Computed values

[hybrid DFT (HSE06)] EuGe2 [I4/mmm]: volume per atom = 27.6 A^3/atom